r2SCAN meta-GGA predicts that lattice diffusion of C in fcc Ir (remark: this method missed its lab check) has a substitutional C energy relative to the most stable C site there of 0.56 eV and an E(C_i) − E(most stable C state there) of 0.00 eV.